DFT results

gaseous CuCp(OH) (name: (cyclopentadienyl)(hydroxo)copper) was studied in r2SCAN-D4//ωB97X-D3(BJ) (remark: not checked against measurements), where its vertical ionization energy equals 8.01 eV and its adiabatic ionization energy equals 7.81 eV.

Within ωB97M-V/SMD//B3LYP-D4, the aqueous cleavage of the Si-Si bond of SiH(SiH3)2-SiH3 (a cluster model of silicon) by water (3 further explicit waters, in pure water, direct path with no adduct) (remark: this method missed its lab check) is found to have a Gibbs energy barrier at 25 °C (largest rise from the reactants or any minimum reached first) of 141.2 kJ/mol and a log10 of the Eyring rate per bond in s⁻¹ (25 °C, in pure water) of -12.0.

Pt(MeCp)Me3 adsorbed on bare bixbyite In2O3(111) (coverage 0.56 per nm², intact) was studied in ωB97M-V//r2SCAN+rVV10 (remark: not checked against measurements), where its adsorption energy (negative if bound) equals -1.29 eV.

loss of one I atom from adsorbed AlBrI to the surface, forming AlBr* and I*, on Al-terminated Al3Ta(110) was studied in harmonic transition-state theory on RPBE//rev-vdW-DF2 (remark: the surface itself rearranges), where its log10 of the backward rate constant in s⁻¹ (300 °C, per site at unit coverages) equals 11.5.

Within LC-ωPBE-D3(BJ)/SMD//B3LYP-D4, the aqueous cleavage of the Ge-Ge bond of GeH3-GeH3 (a cluster model of germanium) by HF2⁻ (reactants plus 3 explicit H2O, etchant conc. 1 M, direct non-adduct route) (remark: this method missed its lab check) is found to have a Gibbs energy of the reactant complex relative to the separated reactants (25 °C) of 28.9 kJ/mol, a Gibbs energy of the intermediate relative to the separated reactants (with the bond broken and a new group on the center, 25 °C) of 166.1 kJ/mol and a Gibbs energy of the product complex relative to the separated reactants (25 °C) of 31.5 kJ/mol.

A C atom (bonded to O and W; one of 5 alike) of intact adsorbed W(CO)6 on TiN(100) (clean surface) (adsorbate coverage of 0.86 per nm²) was studied in PBEsol ΔSCF on r2SCAN+rVV10 geometries (remark: its lab check passed, but had no case like this; a charge-transfer final state, so the main line may lie higher), where its core-level C 1s binding energy (from the Fermi level, calibrated to one measured line) equals 286.52 eV.

A carbon–carbon defect pair (C_i–C_i) in 4H-silicon carbide (4H polytype, charge 0, on the C site with 4 Si at 1.88 to 1.90 Å, atom: C with 1 C at 1.45 Å and 3 Si at 1.82 to 1.86 Å, bonded to the defect's own C) was studied in HSE06 ΔSCF on r2SCAN geometries (remark: such values missed their lab check), where its core-level C 1s binding-energy shift (relative to the same site in the perfect crystal) equals -0.46 eV and its core-level C 1s binding-energy shift (relative to the mean over C's sites in the perfect crystal) equals -0.49 eV.

Within ωB97M-V/SMD//B3LYP-D4, the aqueous cleavage of the Sc-O bond of Sc(OH)F(H2O)-OSc(OH)2(H2O) (a cluster model of Sc2O3) by HF with H3O⁺ (3 further explicit waters, etchant at 1 mol/L, its parts already together, a path on which the metal first binds the new group) (remark: this method missed its lab check; includes the metal's uptake of water; the metal may hold too few waters; forms with a further bridge, which can be much lower, were left out) is found to have an electronic energy of the reactant complex relative to the separated reactants of -249.1 kJ/mol, an electronic energy of the first transition state relative to the separated reactants (Sc-F forms) of -245.1 kJ/mol, an electronic energy of the intermediate relative to the separated reactants (with the bond whole and a new group other than water on the metal) of -300.9 kJ/mol, an electronic energy of the second transition state relative to the separated reactants (Sc-O breaks) of -241.6 kJ/mol and an electronic energy of the product complex relative to the separated reactants of -260.9 kJ/mol.

Tc on Ga's site in CuAu-I ordered InGaAs2 in P-4m2 (net spin 1 μB at charge +1 and 0 μB at charge 0) was studied in r2SCAN + one-dimensional multiphonon theory with HSE06 coupling (remark: other routes probably dominate; such values missed their lab check badly, and real capture can be far faster), where its direct multiphonon capture cross-section at 300 K (electron capture at charge +1) equals 7.2e-22 cm² and its direct multiphonon capture cross-section at 300 K (hole capture at charge 0) equals 1.9e-18 cm².

Iridium at an interstitial site (Ir_i) in α-alumina in #167 (spin magnetic moments of 0 and 1 μB in charge states +3 and +2, respectively, metastable in charge state +2) was studied in DFT-HSE06 (remark: the same atoms are lower as another defect; the carrier changes its orbital on the way; from an extrapolated curve; such barriers missed their lab check, and real ones can be far lower), where its classical capture barrier from the configuration-coordinate curves (electron capture at charge +3) equals 0.42 eV.

Within DD-r2SCAN, a substitutional ruthenium impurity at the hafnium site (Ru_Hf) in m-hafnium oxide (spin magnetic moments of 1 and 0 μB in charge states -3 and -4, respectively, metastable in charge state -3) (remark: one charge is never the lowest (negative U); a lower electronic state was found; the carrier changes its orbital on the way; one vibration describes it poorly; such barriers missed their lab check, and real ones can be far lower) is found to have a classical capture barrier from the configuration-coordinate curves (electron capture at charge -3) of 0.15 eV and a Marcus capture barrier (electron capture at charge -3) of 0.05 eV.

a C3≡Si• dangling bond near the Al2O3/4H-SiC(0001) interface (in the 4H-SiC, 0.9 Å away from interface 1 with Al2O3, Si face (0001)) was studied in DFT-HSE06 (remark: one site in one model; this method failed its lab check), where its vertical level above valence band of 4H-SiC (charge 0 to -1) equals 3.29 eV, its relaxation energy after the vertical transition (charge 0 to -1) equals 0.77 eV, its vertical level above valence band of 4H-SiC (charge -1 to 0) equals 1.49 eV, its relaxation energy after the vertical transition (charge -1 to 0) equals 1.03 eV and its mass-weighted displacement ΔQ between the charge states (0/-1) equals 2.3 amu^½ Å.

the gas-phase dissociation GeF4(SMe2)⁺ (in loosely held pieces) → GeF4⁺ + Me2S was studied in ωB97M-V//ωB97X-D3(BJ) (remark: not checked against measurements), where its dissociation energy at 0 K equals 6.31 eV.

An O atom (neighbours Zn at 1.96 Å (which has 4 O), Zn at 2.07 Å (4 O), In at 2.08 Å (5 O), In at 2.15 Å (5 O); 2.89 Å from the defect) at interstitial H (charge -1; as H on metal; nearest metals Ga at 1.6 Å, Zn at 2.1 Å, Zn at 3.0 Å, In at 3.2 Å and Zn at 3.3 Å) in non-crystalline In–Ga–Zn oxide with [In]:[Ga]:[Zn] = 1:1:2 was studied in DFT-r2SCAN (remark: not checked against measurements; a learned potential made the glass; usually not the lowest form at this charge; includes a lasting rearrangement of the glass; without the cell's charged background, about 0.2 eV higher per unit of positive charge; with the core hole its sign may differ), where its initial-state O 1s binding-energy shift (relative to its element's mean in the defect-free film) equals 0.22 eV and its initial-state O 1s binding-energy shift (relative to the same atom without the defect) equals 0.43 eV.

The reaction [C6H5N]H* + Hf(NMe2)4 → [C6H5N]Hf(NMe2)3* + HNMe2 (Hf(NMe2)4 = tetrakis(dimethylamido)hafnium) at a full inhibitor layer of aniline (bound by aniline → C6H6N* + H*; 4.5 per nm²), less one molecule per cell, on clean (001) surface of C54-TiSi2 (A = 1.57 nm², P = 10 Pa) was studied in transition-state theory on rev-vdW-DF2//r2SCAN+rVV10 (remark: not checked against measurements; other bonds change too; the slab has a lower form; with estimated vibrations), where its log10 of the net rate per site in s⁻¹, ignoring competing reactions (150 °C) equals -18.6, its log10 of the net rate per site in s⁻¹, ignoring competing reactions (250 °C) equals -16.4 and its log10 of the net rate per site in s⁻¹, ignoring competing reactions (350 °C) equals -14.8.

the gas-phase protolysis Zn(CH3)2 + CH3OH → Zn(CH3O)(CH3) + CH4 was studied in ωB97M-V//ωB97X-D3(BJ) (remark: this method missed its lab check on activation energies), where its activation enthalpy at 298 K (from separated reactants, singlet path) equals 67.5 kJ/mol.

Within ωB97M-V//ωB97X-D3(BJ), gaseous InH2(OH) (name: dihydrido(hydroxo)indium) (remark: not checked against measurements) is found to have a vertical ionization energy of 10.74 eV, an adiabatic ionization energy of 9.76 eV, an adiabatic electron affinity of 0.56 eV and an anion vertical detachment energy of 1.37 eV.

regular Ga-O bond near the a-Al2O3/a-In3GaZn2O8 interface (0.4 Å into the amorphous Al2O3 from interface 1, total charge 0, reaction: Ga-O + H2O → Ga-OH + H-O) was studied in r2SCAN + harmonic transition-state theory (remark: one path at one site in one model; may include a change elsewhere in the stack; only H's modes are counted, with one too many at the saddle; no tunnelling; not checked against measurements), where its kinetic isotope effect on the forward rate, hydrogen over deuterium (at 125 °C) equals 2.5 and its kinetic isotope effect on the forward rate, hydrogen over deuterium (at 400 °C) equals 1.6.

Within transition-state theory on optB88-vdW//r2SCAN+rVV10, aniline adsorbed on α-cristobalite SiO2(101) with 4.9 Q³ silanols per nm² (A = 1.63 nm², P = 10 Pa) (remark: not checked against measurements) is found to have a log10 of the equilibrium fractional coverage by the intact molecule, ignoring reactions (250 °C) of -5.1.

The interstitial B-B pair in copper in #225 (supercell of 108 sites, d(B–B) = 1.75 Å, 2 host neighbors in common, CN(B–Cu) = 6 each) was studied in RPBE on rescaled r2SCAN geometries (remark: not checked against measurements; the lone B has another site of nearly the same energy; the interaction reaches far, so further shells and periodic images may matter), where its binding energy (positive if they attract) equals 0.375 eV.

Within r2SCAN+rVV10, the reaction HfI3* + F* + HI(g) → HfI4* + HF(g) at a top Hf atom (originally bonded to 6 F) on HfF4(100) (surface unit cell of 1.52 nm²) (remark: not checked against measurements) is found to have a reaction energy of the ligand's uptake of 1.26 eV.

Within rev-vdW-DF2, BBB adsorbate on the aluminum-terminated (001) face of θ-CuAl2 is found to have a net Bader charge on the adsorbate of -3.42 e, a work function change on adsorption (one adsorbate per 1.46 nm²) of 0.40 eV and a highest harmonic wavenumber of the adsorbate of 1230 cm-1.

Within LAK + Boltzmann transport with a constant relaxation time, TiCuSi in Pnma (r2SCAN structure, axes b < a < c) (remark: the same calculation in r2SCAN missed its lab check on Hall coefficients for a constant mean free path) is found to have an ordinary weak-field Hall coefficient at 295 K (negative if electron-like) (field along a) of 0.790 ×10⁻¹⁰ m³/C, an ordinary weak-field Hall coefficient at 295 K (negative if electron-like) (field along b) of 5.39 ×10⁻¹⁰ m³/C, an ordinary weak-field Hall coefficient at 295 K (negative if electron-like) (field along c) of 2.96 ×10⁻¹⁰ m³/C and an ordinary weak-field Hall coefficient at 295 K (negative if electron-like) (averaged over directions) of 3.05 ×10⁻¹⁰ m³/C.

Within DFT-HSE06, a Ga atom (bonded to 3 N at 1.97 to 2.01 Å; 1.9 Å from the defect's centre; 5.9 Å into the Al0.25Ga0.75N from the interface at the Ga face (0001) of Al0.25Ga0.75N) at an N vacancy (charge 0; spin moment 1 μB; 6.1 Å into the Al0.25Ga0.75N from the interface at the N face (000-1) of Al0.25Ga0.75N) in a stack of Al2O3-covered Al0.25Ga0.75N(0001) (remark: one small model of the interface; the glass has partly ordered) is found to have an intrinsic-atomic-orbital (IAO) charge of Ga (ground state) of 0.54 e.